[r2SCAN meta-GGA] Pb2Sn4TeSSe4 in Cmmm: lattice parameter along the a axis = 6.126 Å, b lattice parameter = 18.29 Å, cell length c = 6.125 Å, calculated density = 6.606 g/cm^3, mean nearest-neighbour distance = 2.987 Å, average bond length from Pb to its 6 closest atoms = 3.073 Å
[r2SCAN meta-GGA] CaNiGa2(001) slab in Cmcm, 13.8 Å slab: mean nearest-neighbour distance = 2.501 Å, height difference between the highest and lowest nuclei in the film = 12.72 Å, minimum interatomic distance = 2.369 Å
[HSE06 hybrid DFT] B-Ta2O5 in C2/c, (001) surface, 8.0 Å film: γ_surf = 1.6 J/m²
[r2SCAN+D4] InAl2P2As(100) slab in I-4m2, 6.0 Å slab: E_vac − E_CBM = 4.8 eV
[DD-r2SCANH] BaGeAs2O8 in C2/m, Vac_O^{0} (site 3 of 3), 36-atom supercell: calculated widest DOS gap near the Fermi level EF = 5.619 eV, calculated highest occupied to lowest unoccupied eigenvalue gap = 5.619 eV
[HSE06 hybrid DFT] InAl3N3P in Pm, Sb_P, 1-in-4 replacement: calculated widest DOS gap near the Fermi level EF = 0.804 eV
[r2SCAN+rVV10] La3Pt2NiIn3 in P-62m: volume = 23 Å³ per atom
[r2SCAN+D3(BJ)] HfTaSe in P4/nmm, 2D slab, 3-layer stack: cleavage energy Ecl = 0.7 J/m²